Relaxed structures from a DFT study of W on Si's site at the Lomer edge dislocation in Si (Fd-3m)

They can include metastable forms and reference structures, such as a clean host or a free molecule. Learned potentials proposed many of the starting structures, and made any amorphous part.

The defect in the dipole's cell (Si559W, charge -2), relaxed in r2SCAN:
560
Lattice="19.118 -19.3038 -1.9265 19.1181 19.3038 1.9234 0 0 15.3992" pbc="T T T"
Si 19.201 -17.248 -0.001
Si 21.218 -15.867 -0.002
Si 17.396 -15.834 0.002
Si 15.895 -11.681 -0.002
Si 19.633 -11.738 -0.002
Si 23.473 -11.736 -0.002
Si 12.126 -11.557 -0.002
Si 25.451 -10.372 -0.002
Si 10.193 -10.293 -0.001
Si 14.05 -10.294 -0.001
Si 17.785 -10.32 -0.002
Si 21.557 -10.346 -0.003
Si 8.276 -6.472 0
Si 12.119 -6.471 -0.001
Si 15.831 -6.308 -0.001
Si 19.536 -6.194 -0.003
Si 23.402 -6.164 -0.003
Si 27.346 -6.053 0.004
Si 31.274 -6.052 0.006
Si 10.197 -5.238 -0.001
Si 6.492 -5.023 0
Si 13.903 -5.021 -0.001
Si 17.585 -4.816 -0.002
Si 21.401 -4.809 -0.004
Si 25.295 -4.741 -0.008
Si 33.329 -4.738 -0.008
Si 29.308 -4.587 -0.017
Si 9.008 -1.244 -0.001
Si 11.391 -1.242 0
Si 5.414 -0.765 0
Si 14.982 -0.763 -0.001
Si 1.543 -0.708 0
Si 18.847 -0.708 -0.002
Si 22.713 -0.665 -0.004
Si 35.906 -0.662 -0.004
Si 26.613 -0.54 -0.019
Si 32.006 -0.535 -0.017
Si 18.847 -18.593 1.923
Si 17.585 -14.48 1.926
Si 21.397 -14.497 1.923
Si 19.536 -13.104 1.924
Si 23.399 -13.137 1.923
Si 15.825 -12.994 1.924
Si 10.196 -9.012 1.924
Si 14.053 -9.009 1.924
Si 17.787 -8.983 1.923
Si 21.558 -8.955 1.922
Si 25.448 -8.943 1.927
Si 29.312 -8.931 1.924
Si 8.263 -7.748 1.925
Si 12.128 -7.746 1.924
Si 15.897 -7.622 1.924
Si 19.633 -7.562 1.922
Si 23.475 -7.568 1.921
Si 27.37 -7.496 1.924
Si 10.199 -3.992 1.924
Si 6.586 -3.721 1.924
Si 13.813 -3.718 1.924
Si 17.398 -3.459 1.922
Si 21.221 -3.437 1.92
Si 25.166 -3.345 1.916
Si 33.455 -3.34 1.918
Si 29.307 -3.084 1.898
Si 8.509 -2.478 1.924
Si 11.888 -2.477 1.925
Si 4.988 -2.099 1.925
Si 15.412 -2.096 1.923
Si 19.207 -2.05 1.923
Si 23.062 -2.02 1.919
Si 35.563 -2.019 1.919
Si 27.048 -1.882 1.908
Si 31.569 -1.882 1.908
Si 7.944 1.895 1.925
Si 12.452 1.897 1.925
Si 3.941 2.022 1.925
Si 16.448 2.023 1.925
Si 20.301 2.053 1.924
Si 24.086 2.106 1.927
Si 34.532 2.11 1.927
Si 27.622 2.472 1.914
Si 30.997 2.474 1.915
Si 10.2 3.111 1.925
Si 6.048 3.342 1.924
Si 14.347 3.344 1.926
Si 18.289 3.438 1.926
Si 22.105 3.467 1.928
Si 25.697 3.716 1.922
Si 32.92 3.72 1.922
Si 29.309 3.99 1.921
Si 8.259 7.483 1.925
Si 12.13 7.484 1.926
Si 16.034 7.57 1.926
Si 19.872 7.565 1.925
Si 23.61 7.621 1.923
Si 27.379 7.745 1.922
Si 10.196 8.926 1.924
Si 14.058 8.934 1.925
Si 17.95 8.959 1.925
Si 21.721 8.983 1.923
Si 25.455 9.008 1.923
Si 23.682 12.994 1.923
Si 16.104 13.142 1.925
Si 19.974 13.109 1.925
Si 18.11 14.497 1.924
Si 21.928 14.487 1.924
Si 19.197 -17.25 3.848
Si 21.215 -15.869 3.847
Si 17.39 -15.84 3.848
Si 15.895 -11.68 3.849
Si 19.633 -11.737 3.848
Si 23.472 -11.737 3.849
Si 12.126 -11.557 3.849
Si 10.193 -10.292 3.849
Si 14.05 -10.293 3.849
Si 17.785 -10.319 3.848
Si 21.557 -10.346 3.848
Si 8.276 -6.472 3.849
Si 12.12 -6.47 3.849
Si 15.832 -6.308 3.848
Si 19.538 -6.194 3.847
Si 23.402 -6.166 3.846
Si 27.353 -6.033 3.84
Si 31.269 -6.032 3.842
Si 10.197 -5.238 3.849
Si 6.492 -5.023 3.849
Si 13.903 -5.021 3.849
Si 17.587 -4.816 3.847
Si 21.403 -4.807 3.846
Si 25.294 -4.739 3.843
Si 33.332 -4.736 3.844
Si 29.312 -4.559 3.833
Si 9.008 -1.244 3.849
Si 11.391 -1.242 3.85
Si 5.413 -0.766 3.85
Si 14.984 -0.764 3.848
Si 1.539 -0.709 3.849
Si 18.85 -0.709 3.848
Si 22.719 -0.67 3.845
Si 35.9 -0.666 3.845
Si 26.655 -0.545 3.841
Si 31.961 -0.543 3.84
Si 7.549 0.544 3.849
Si 12.85 0.547 3.849
Si 3.605 0.667 3.849
Si 16.791 0.671 3.849
Si 20.66 0.709 3.848
Si 24.524 0.768 3.848
Si 34.095 0.771 3.846
Si 28.117 1.243 3.844
Si 30.501 1.245 3.845
Si 10.197 4.572 3.85
Si 6.174 4.74 3.849
Si 25.606 5.02 3.846
Si 33.014 5.023 3.846
Si 29.31 5.236 3.846
Si 8.236 6.036 3.85
Si 23.677 6.307 3.848
Si 27.389 6.47 3.848
Si 31.231 6.472 3.847
Si 17.95 10.349 3.85
Si 21.722 10.32 3.849
Si 25.456 10.293 3.848
Si 16.033 11.736 3.848
Si 19.877 11.741 3.849
Si 23.612 11.681 3.848
Si 22.117 15.844 3.849
Si 18.288 15.87 3.848
Si 20.308 17.251 3.848
Si 25.45 -10.374 3.851
Si 14.217 4.74 3.851
Si 18.106 4.806 3.85
Si 21.917 4.82 3.851
Si 12.159 6.037 3.85
Si 16.109 6.168 3.851
Si 19.968 6.199 3.851
Si 14.059 10.361 3.856
Si 12.139 11.807 3.852
Si 18.847 -18.594 5.773
Si 17.583 -14.482 5.771
Si 21.396 -14.499 5.772
Si 19.534 -13.105 5.771
Si 23.397 -13.141 5.772
Si 15.824 -12.994 5.773
Si 10.196 -9.011 5.774
Si 14.053 -9.009 5.773
Si 17.788 -8.982 5.773
Si 21.559 -8.954 5.772
Si 25.455 -8.933 5.772
Si 29.312 -8.925 5.772
Si 8.262 -7.748 5.774
Si 12.128 -7.746 5.774
Si 15.897 -7.621 5.773
Si 19.634 -7.561 5.772
Si 23.476 -7.566 5.772
Si 27.381 -7.475 5.772
Si 10.199 -3.992 5.774
Si 6.586 -3.721 5.774
Si 13.813 -3.718 5.774
Si 17.399 -3.459 5.772
Si 21.221 -3.438 5.771
Si 25.164 -3.346 5.771
Si 33.457 -3.341 5.772
Si 29.31 -3.109 5.772
Si 8.509 -2.478 5.774
Si 11.888 -2.477 5.774
Si 4.987 -2.1 5.775
Si 15.413 -2.096 5.773
Si 19.207 -2.05 5.773
Si 23.06 -2.02 5.772
Si 35.565 -2.019 5.772
Si 27.053 -1.888 5.772
Si 31.566 -1.888 5.772
Si 7.944 1.895 5.774
Si 12.453 1.896 5.774
Si 3.94 2.021 5.774
Si 16.45 2.022 5.774
Si 20.304 2.051 5.773
Si 24.095 2.098 5.773
Si 34.521 2.102 5.771
Si 27.621 2.475 5.771
Si 30.997 2.476 5.772
Si 10.2 3.11 5.774
Si 6.047 3.341 5.774
Si 14.348 3.343 5.775
Si 18.292 3.436 5.774
Si 22.11 3.462 5.774
Si 25.697 3.718 5.772
Si 32.92 3.722 5.772
Si 29.309 3.992 5.772
Si 8.26 7.483 5.775
Si 12.13 7.484 5.776
Si 16.035 7.567 5.778
Si 19.871 7.567 5.774
Si 23.611 7.621 5.773
Si 27.379 7.746 5.773
Si 10.196 8.927 5.775
Si 14.06 8.93 5.779
Si 17.95 8.959 5.775
Si 21.721 8.983 5.774
Si 25.455 9.009 5.773
Si 23.681 12.994 5.773
Si 16.105 13.139 5.774
Si 19.973 13.11 5.774
Si 18.108 14.498 5.773
Si 21.927 14.487 5.773
Si 19.2 -17.249 7.698
Si 21.217 -15.868 7.697
Si 17.395 -15.835 7.694
Si 15.895 -11.681 7.699
Si 19.632 -11.739 7.697
Si 23.471 -11.738 7.694
Si 12.126 -11.557 7.699
Si 25.449 -10.374 7.693
Si 10.193 -10.293 7.699
Si 14.05 -10.294 7.698
Si 17.785 -10.32 7.698
Si 21.556 -10.347 7.696
Si 8.275 -6.472 7.699
Si 12.12 -6.47 7.699
Si 15.832 -6.308 7.698
Si 19.538 -6.194 7.697
Si 23.402 -6.166 7.697
Si 27.353 -6.033 7.703
Si 31.269 -6.032 7.703
Si 10.197 -5.238 7.699
Si 6.492 -5.023 7.699
Si 13.903 -5.021 7.699
Si 17.587 -4.816 7.697
Si 21.403 -4.807 7.698
Si 25.293 -4.739 7.7
Si 33.331 -4.736 7.701
Si 29.312 -4.559 7.711
Si 9.008 -1.244 7.699
Si 11.391 -1.242 7.699
Si 5.413 -0.766 7.7
Si 14.984 -0.764 7.698
Si 1.539 -0.709 7.7
Si 18.85 -0.709 7.698
Si 22.719 -0.67 7.698
Si 35.9 -0.667 7.698
Si 26.655 -0.545 7.703
Si 31.961 -0.543 7.703
Si 7.549 0.544 7.699
Si 12.85 0.546 7.699
Si 3.604 0.667 7.699
Si 16.791 0.671 7.699
Si 20.66 0.709 7.698
Si 24.524 0.768 7.698
Si 34.095 0.771 7.697
Si 28.116 1.243 7.699
Si 30.5 1.245 7.7
Si 10.197 4.572 7.699
Si 6.174 4.739 7.698
Si 14.218 4.739 7.7
Si 18.108 4.804 7.699
Si 21.917 4.821 7.696
Si 25.606 5.019 7.698
Si 33.014 5.023 7.698
Si 29.31 5.236 7.698
Si 8.236 6.035 7.699
Si 12.159 6.036 7.7
Si 16.112 6.163 7.7
Si 19.968 6.199 7.698
Si 23.677 6.307 7.698
Si 27.389 6.47 7.697
Si 31.23 6.472 7.697
Si 17.949 10.35 7.7
Si 21.721 10.32 7.698
Si 25.456 10.293 7.698
Si 14.052 10.371 7.699
Si 16.032 11.737 7.699
Si 19.876 11.741 7.699
Si 23.612 11.681 7.698
Si 12.126 11.828 7.699
Si 22.117 15.844 7.699
Si 18.288 15.869 7.699
Si 20.307 17.25 7.698
Si 18.851 -18.592 9.623
Si 17.583 -14.482 9.622
Si 21.397 -14.497 9.622
Si 19.534 -13.105 9.622
Si 23.399 -13.138 9.621
Si 15.825 -12.995 9.623
Si 10.196 -9.012 9.624
Si 14.053 -9.009 9.623
Si 17.787 -8.983 9.623
Si 21.558 -8.956 9.621
Si 25.447 -8.944 9.616
Si 29.312 -8.931 9.621
Si 8.263 -7.748 9.624
Si 12.128 -7.747 9.623
Si 15.897 -7.622 9.623
Si 19.633 -7.562 9.622
Si 23.474 -7.568 9.622
Si 27.369 -7.497 9.619
Si 10.199 -3.992 9.624
Si 6.586 -3.721 9.624
Si 13.813 -3.718 9.623
Si 17.398 -3.459 9.622
Si 21.221 -3.437 9.623
Si 25.165 -3.345 9.626
Si 33.455 -3.34 9.627
Si 29.307 -3.084 9.645
Si 8.509 -2.478 9.624
Si 11.888 -2.477 9.624
Si 4.988 -2.099 9.625
Si 15.412 -2.096 9.623
Si 19.207 -2.05 9.623
Si 23.062 -2.019 9.625
Si 35.563 -2.019 9.625
Si 27.048 -1.882 9.635
Si 31.569 -1.882 9.636
Si 7.944 1.895 9.624
Si 12.452 1.896 9.624
Si 3.941 2.021 9.624
Si 16.448 2.023 9.624
Si 20.301 2.052 9.623
Si 24.085 2.106 9.618
Si 34.531 2.11 9.617
Si 27.622 2.472 9.629
Si 30.996 2.474 9.629
Si 10.2 3.11 9.624
Si 6.048 3.341 9.623
Si 14.347 3.343 9.625
Si 18.291 3.436 9.624
Si 22.105 3.467 9.619
Si 25.697 3.716 9.623
Si 32.919 3.72 9.622
Si 29.308 3.99 9.623
Si 8.259 7.483 9.622
Si 12.13 7.484 9.623
Si 16.035 7.567 9.622
Si 19.873 7.565 9.623
Si 23.611 7.621 9.623
Si 27.379 7.745 9.623
Si 10.196 8.927 9.623
Si 14.06 8.931 9.62
Si 17.951 8.958 9.624
Si 21.721 8.983 9.623
Si 25.455 9.008 9.623
Si 23.681 12.994 9.623
Si 16.105 13.139 9.625
Si 19.973 13.11 9.624
Si 18.108 14.498 9.625
Si 21.927 14.487 9.624
Si 19.201 -17.248 11.548
Si 21.218 -15.867 11.547
Si 17.394 -15.837 11.548
Si 15.895 -11.681 11.548
Si 19.633 -11.738 11.547
Si 23.473 -11.736 11.546
Si 12.127 -11.557 11.548
Si 25.451 -10.372 11.546
Si 10.193 -10.293 11.549
Si 14.051 -10.294 11.548
Si 17.785 -10.32 11.548
Si 21.557 -10.346 11.547
Si 8.276 -6.472 11.549
Si 12.119 -6.471 11.548
Si 15.831 -6.308 11.548
Si 19.536 -6.195 11.546
Si 23.402 -6.164 11.545
Si 27.346 -6.053 11.539
Si 31.274 -6.052 11.54
Si 10.197 -5.238 11.549
Si 6.492 -5.023 11.549
Si 13.903 -5.021 11.548
Si 17.586 -4.816 11.547
Si 21.401 -4.809 11.547
Si 9.008 -1.245 11.548
Si 11.391 -1.243 11.549
Si 5.414 -0.765 11.549
Si 14.982 -0.764 11.548
Si 1.543 -0.708 11.549
Si 18.847 -0.708 11.547
Si 22.713 -0.665 11.549
Si 35.905 -0.662 11.547
Si 7.55 0.544 11.549
Si 12.849 0.547 11.549
Si 3.607 0.667 11.549
Si 16.789 0.671 11.549
Si 20.657 0.71 11.548
Si 24.511 0.782 11.54
Si 34.109 0.785 11.539
Si 28.112 1.224 11.548
Si 30.505 1.228 11.548
Si 10.197 4.572 11.549
Si 6.174 4.74 11.548
Si 14.217 4.74 11.549
Si 18.106 4.806 11.549
Si 21.918 4.819 11.547
Si 25.606 5.018 11.548
Si 33.014 5.021 11.548
Si 29.31 5.236 11.548
Si 8.236 6.036 11.548
Si 12.159 6.037 11.549
Si 16.109 6.168 11.549
Si 19.969 6.198 11.548
Si 23.677 6.306 11.548
Si 27.388 6.469 11.547
Si 31.231 6.471 11.547
Si 17.95 10.349 11.549
Si 21.722 10.32 11.548
Si 25.456 10.293 11.548
Si 14.058 10.361 11.544
Si 19.877 11.741 11.549
Si 23.612 11.68 11.548
Si 12.138 11.808 11.547
Si 22.117 15.844 11.548
Si 18.288 15.87 11.55
Si 20.307 17.251 11.548
Si 25.295 -4.741 11.551
Si 33.329 -4.738 11.553
Si 29.308 -4.585 11.561
Si 26.612 -0.54 11.563
Si 32.004 -0.535 11.561
Si 16.034 11.735 11.55
Si 18.851 -18.592 13.473
Si 17.584 -14.482 13.473
Si 21.398 -14.496 13.472
Si 19.535 -13.105 13.473
Si 23.399 -13.137 13.472
Si 15.825 -12.995 13.473
Si 10.196 -9.012 13.473
Si 14.053 -9.009 13.473
Si 17.788 -8.983 13.472
Si 21.559 -8.954 13.471
Si 25.453 -8.937 13.471
Si 29.311 -8.931 13.472
Si 8.262 -7.748 13.474
Si 12.128 -7.747 13.473
Si 15.897 -7.621 13.473
Si 19.634 -7.562 13.472
Si 23.476 -7.566 13.471
Si 27.376 -7.489 13.471
Si 10.199 -3.992 13.474
Si 6.587 -3.722 13.474
Si 13.812 -3.718 13.473
Si 17.394 -3.459 13.472
Si 21.209 -3.438 13.471
Si 25.144 -3.337 13.471
Si 33.479 -3.333 13.472
W 29.314 -3.064 13.472
Si 8.51 -2.478 13.473
Si 11.888 -2.477 13.474
Si 4.99 -2.099 13.474
Si 15.41 -2.095 13.473
Si 19.201 -2.051 13.472
Si 23.046 -2.022 13.472
Si 35.578 -2.022 13.472
Si 27.042 -1.903 13.472
Si 31.585 -1.893 13.472
Si 7.944 1.895 13.474
Si 12.452 1.897 13.474
Si 3.942 2.022 13.474
Si 16.448 2.023 13.474
Si 20.301 2.053 13.473
Si 24.086 2.104 13.472
Si 34.531 2.108 13.471
Si 27.624 2.469 13.471
Si 30.994 2.47 13.472
Si 10.2 3.111 13.474
Si 6.048 3.342 13.473
Si 14.346 3.344 13.475
Si 18.289 3.437 13.474
Si 22.106 3.465 13.473
Si 25.699 3.713 13.472
Si 32.918 3.717 13.472
Si 29.309 3.988 13.472
Si 8.259 7.483 13.473
Si 12.13 7.484 13.473
Si 16.033 7.57 13.474
Si 19.873 7.565 13.474
Si 23.61 7.621 13.473
Si 27.379 7.745 13.472
Si 10.196 8.926 13.474
Si 14.058 8.934 13.474
Si 17.95 8.959 13.475
Si 21.721 8.983 13.473
Si 25.455 9.008 13.473
Si 23.682 12.994 13.472
Si 16.104 13.142 13.474
Si 19.974 13.109 13.473
Si 18.11 14.497 13.474
Si 21.928 14.487 13.473
Si 7.55 0.544 15.399
Si 12.849 0.547 15.399
Si 3.607 0.668 15.399
Si 16.789 0.672 15.399
Si 20.657 0.71 15.398
Si 24.511 0.781 15.404
Si 34.11 0.786 15.405
Si 28.112 1.225 15.394
Si 30.506 1.227 15.396
Si 10.197 4.573 15.399
Si 6.174 4.74 15.398
Si 14.217 4.74 15.4
Si 18.106 4.806 15.399
Si 21.918 4.819 15.399
Si 25.606 5.018 15.396
Si 33.015 5.021 15.396
Si 29.311 5.236 15.396
Si 8.236 6.037 15.399
Si 12.158 6.038 15.4
Si 16.109 6.168 15.4
Si 19.969 6.198 15.4
Si 23.677 6.306 15.397
Si 27.389 6.469 15.397
Si 31.231 6.471 15.396
Si 17.949 10.35 15.399
Si 21.721 10.32 15.398
Si 25.456 10.293 15.397
Si 14.053 10.368 15.399
Si 16.032 11.738 15.399
Si 19.876 11.741 15.398
Si 23.612 11.68 15.398
Si 12.13 11.815 15.399
Si 22.122 15.844 15.398
Si 18.299 15.869 15.399
Si 20.314 17.251 15.398
